First-principles data

## NaZnZr2F11 (C2/m)
HSE06, on the structure from r2SCAN, of the electrons alone, at long wavelengths results
refractive index in HSE06: 1.459
birefringence in HSE06: 0.015

## Rb3LuGe3O9 (P212121)
HSE06, on the structure from r2SCAN, of the electrons alone, at long wavelengths results
refractive index in HSE06: 1.619
birefringence in HSE06: 0.042

## Cs2Y2W3O13 (P63/mmc)
HSE06, on the structure from r2SCAN, of the electrons alone, at long wavelengths results
refractive index in HSE06: 1.659
birefringence in HSE06: 0.007

## cubic perovskite cesium cadmium fluoride
HSE06, on the structure from r2SCAN, of the electrons alone, at long wavelengths results
refractive index in HSE06: 1.556
birefringence in HSE06: 0.000

## scheelite strontium tungstate
HSE06, on the structure from r2SCAN, of the electrons alone, at long wavelengths results
refractive index in HSE06: 1.798
birefringence in HSE06: 0.008
experimental value: refractive index = 1.8853 (scheelite, single crystal, at 589.3 nm, along c, minimum deviation prism)

## Rb2WMo2O10 (No. 19)
HSE06, on the structure from r2SCAN, of the electrons alone, at long wavelengths results
refractive index in HSE06: 1.792
birefringence in HSE06: 0.169

## Pb2GaF7 (Fm-3m)
HSE06, on the structure from r2SCAN, of the electrons alone results
refractive index in HSE06: 1.911
birefringence in HSE06: 0.000

## beta-lead(II) phosphate
HSE06, on the structure from r2SCAN+rVV10, of the electrons alone, at long wavelengths results
refractive index in HSE06: 2.039
birefringence in HSE06: 0.023
experimental value: Pb3(PO4)2 (C2/c): refractive index = 1.97

## calcium chlorite (No. 12)
HSE06, on the structure from r2SCAN+rVV10, of the electrons alone, at long wavelengths results
refractive index in HSE06: 1.737
birefringence in HSE06: 0.320

## CsClF (No. 139)
HSE06, on the structure from r2SCAN, of the electrons alone, at long wavelengths results
refractive index in HSE06: 1.588
birefringence in HSE06: 0.348

## AuRhS2 (No. 166)
HSE06, on the structure from r2SCAN, of the electrons alone, at long wavelengths results
refractive index in HSE06: 3.183
birefringence in HSE06: 0.055

## sellaite (magnesium fluoride)
HSE06, on the structure from r2SCAN+rVV10, of the electrons alone, at long wavelengths results
refractive index in HSE06: 1.386
birefringence in HSE06: 0.012
experimental value: refractive index = 1.39 (at 633 nm), size of the birefringence = 0.012 (single crystal, at 589.3 nm)